We ran rev-vdW-DF2//r2SCAN+rVV10 on the etch step (*O)2SiF2 + HF(g) + H2O(g) → (*O)SiF3 + *OH + H2O(g) (HF breaking the Si-O back bond, with H2O as the proton's relay; once the site has reacted with 1 HF) on α-quartz SiO2(10-10) with 7.6 vicinal silanols per nm² (1.31 nm² cell) (remark: r2SCAN+rVV10 missed its lab check on barriers; a lower path may exist) and found that its E(TS) − E(adsorbed reactants) is 1.19 eV, its saddle-point energy relative to the separated-reactant asymptote is -0.07 eV and its activation energy of the reverse reaction starting from the adsorbed products is 0.19 eV.
We ran r2SCAN+rVV10 on the etch step (*Si)2(*SiH)SiH + F2(g) → (*Si)2SiHF + *SiHF (F2 breaking the Si-Si dimer bond; biaxially strained by -2%) on Si(100)-(2×1), with one H on each dimer atom (1.14 nm² cell) (remark: this method missed its lab check on barriers; a lower path may exist; for an etchant aimed at that atom, though a free one may go elsewhere; no saddle was found) and found that its E_act (measured from the beginning of the reaction pathway) is 0.00 eV.
When the reaction Al-N-H* + BCl3 → Al-N-BCl2* + HCl (next cycle's ligand exchange; following N-H* + AlMe3 → N-AlMe2* + CH4 and then N-AlMe2* + NH3 → N-AlMe(NH2)* + CH4 and then N-AlMe(NH2)* + NH3 → N-Al(NH2)2* + CH4; the grafted Al is bonded to one N and two NH2 of the surface) on β-phase Si3N4(0001) at coverages of 6.0 NH2 nm⁻² and 6.0 NH nm⁻² (in-plane supercell area of 1.50 nm²) is calculated with rev-vdW-DF2//r2SCAN+rVV10 (remark: r2SCAN+rVV10 missed its lab check on barriers), the E(TS) − E(adsorbed reactants) is 0.73 eV, the saddle-point energy relative to the reactant asymptote is -1.28 eV, the reverse barrier height measured from the adsorbed product state is 0.04 eV and the overall energy barrier including desorption (largest rise from any state to a subsequent one) is 1.21 eV.
When the reaction GeCl2(g) + H* → GeHCl2* (insertion in a surface bond) at a surface Ge atom on H-covered Ge(001)-2×1 (A = 2.56 nm² per surface cell) is calculated with ωB97M-V//r2SCAN+rVV10 with a CCSD(T) cluster correction (remark: not checked against measurements), the surface reaction barrier from the adsorbed reactant, E_act is 1.34 eV, the ΔE_TS with reactants at infinite separation as reference is 0.67 eV, the reverse activation energy is 1.81 eV and the overall kinetic barrier (largest cumulative energy climb between any state and a later one) is 1.34 eV.